At the DFT-r2SCAN level, NbBaP2O8 [P-3m1, #164] shows a volume per atom of 14.7 Å3/atom.
At the rev-vdW-DF2 level, Sc2Se [P-3m1, #164] shows an enthalpy of formation of -1.02 eV atom⁻¹.
According to DFT-r2SCAN, InAlGa4N6 [Cmmm, #65] (-1.6% [001] uniaxial strain) (remark: without LO-TO splitting) has a top zone-centre optical mode of 752 cm^-1.
According to DFT-r2SCAN, TiTe3 (titanium tritelluride) [P4/mmm, #123] has a density of 6.192 g/cm³, an average distance from each atom to its closest neighbor of 3.060 Å, a cell parameter a of 4.327 Å, a c of 6.168 Å and a Ti-site bond length averaged over the 6 nearest neighbours of 3.068 Å.
At the DFT-PBEsol level, NaScS2O8 [C2/m, #12] (remark: doubtful) shows a CBM effective mass of 2.38 m0.
According to SevenNet-0 (machine-learned potential), PbPt7 [Fm-3m, #225] has a volume per atom of 16.6 Å3/atom.
According to PBEsol+DMFT, Fe3Mn8Nb [P3m1, #156] (in the unit cell of NbMn8Ru3) has a highest long-lived on-site d-electron moment in the paramagnetic (PM) phase of 1.419 Bohr magnetons, a largest unscreened (instantaneous) d-shell local moment of 2.264 Bohr magnetons and a quasiparticle mass enhancement factor m*/mb of 2.058.
At the DFT-PBEsol level, Al2Ga2N3P [Cm, #8] (+2% [001] uniaxial strain) shows a volume per atom of 13.1 Å3/atom.
According to r²SCAN+D3(BJ), SnHfS3Se [Pm, #6] has a volume per atom of 23.6 Å3/atom.
According to DFT-PBEsol, GeC (germanium carbide) [P3m1, #156] (at 5 GPa) (remark: without LO-TO splitting) has a top zone-centre optical mode of 807 cm^-1.
At the SOGGA level, Co3B (tricobalt boride) [I-42m, #121] shows a total magnetic moment per atom of 0.82 μB per atom. In experiments on Co3B (Fe3C type, Pnma), the saturation moment per atom is 0.84 μB (bulk magnetic measurements).
At the rigid-ion Morse (force field) level, brownmillerite-type C2A shows a volume per atom of 11.2 Å3/atom.
At the BLYP level, Ni3AgSb2Bi [Cm, #8] shows a DOS within ~0.2 eV of EF of 0.451 states/eV per atom.
At the HSE06+D3 level, Bi2Sb2STe5 [P2/m, #10] shows a volume per atom of 31.9 Å3/atom.
According to DFT-PBEsol, GaCrCo2O6 [R3, #146] has a volume per atom of 9.0 Å3/atom.
According to DFT-PBEsol, Al3SbAs2 [P-3m1] (P-3m1 order with 17% unlike pairs) has a volume per atom of 19.8 Å3/atom.
According to WC, TiN (titanium(III) nitride) [P-6m2, #187] has a total magnetic moment per atom of 0.23 μB per atom.
At the DFT (LDA) level, NiCaO2 [P4/mmm, #123] (at 8 GPa) (remark: doubtful) shows an average Fermi velocity of 2.439 10⁵ m/s, a spin polarisation of the electronic states near the Fermi level of -45.71 % and a max. atomic spin moment ms of 0.339 Bohr magnetons.
According to DFT-HSE06, AuBa2O2F [R-3m, #166] has a theoretical energy band gap of 3.60 eV.
At the mTASK level, Cu5Ni4 [I4/mmm, #139] shows a theoretical energy band gap of 0.00 eV.
According to DFT-r2SCAN, RhBa3C3N3 [P6_3/m, #176] (-1.6% [11-20] uniaxial strain) has a hole effective mass (harmonic mean over directions) of 1.395 m0, a total energy per atom referenced to zero strain of 1.136 meV/atom and an applied uniaxial stress (σ > 0 for tension) of -0.939 GPa.
At the DFT-PBEsol level, Nb4ZnC2As [P-6m2] shows a volume per atom of 14.1 Å3/atom.
At the rev-vdW-DF2 level, Ge2TeSe6 [P-31m] shows a DOS within ~0.2 eV of EF of 0.215 states/eV per atom.
According to DFT-PBEsol, TiSTe [P2/m, #10] (remark: doubtful: it includes the strain energy of another functional's geometry) has an enthalpy of formation of -1.03 eV atom⁻¹.
At the LC-ωPBE level, SiSe (silicon monoselenide) [Imma, #74] shows a theoretical energy band gap of 5.28 eV.
According to HSE06+D3, GaIn3Se3S [Cm, #8] (+2% (100) biaxial strain, out-of-plane dimension fixed) has a theoretical lowest direct bandgap of 1.130 eV, a total energy per atom referenced to zero strain of 6.435 meV/atom and an average in-plane stress (tensile positive) of 1.859 GPa.
At the DFT-PBEsol level, Mg5FeY3 [P-62m, #189] (in the unit cell of Y3FeIn5) shows an average distance from each atom to its closest neighbor of 2.837 Å and an average distance from the Mg site to the atoms in its nearest-neighbour shell of 3.122 Å.
At the LDA (VWN) level, Pt7Co2 [P-31m, #162] (in the unit cell of Rh2Pt7) shows a theoretical energy band gap of 0.00 eV.
At the PBEsol+DMFT level, Ni3PtS6 [R3, #146] shows a highest long-lived on-site d-electron moment in the paramagnetic (PM) phase of 0.296 Bohr magnetons, a largest unscreened (instantaneous) d-shell local moment of 1.141 Bohr magnetons and a quasiparticle mass enhancement factor m*/mb of 1.356.
At the r²SCAN+rVV10 level, C10H3Br2Cl2IN2 [P1, #1] (at 2 GPa) (remark: doubtful) shows a CBM effective mass of 2.87 m0.
According to DFT-r2SCAN, PtFeSr2O6 [R-3, #148] has a volume per atom of 12.2 Å3/atom.
At the DFT-PBEsol level, NiUP2 [P4/nmm, #129] shows a C13 of 123.7 GPa, a C33 of 198.0 GPa, a C44 of 82.94 GPa, a max. atomic spin moment ms of 1.071 Bohr magnetons, a polycrystalline Poisson's ratio ν (Hill average) of 0.301 and a longitudinal wave velocity of the polycrystalline aggregate of 5.108 km/s.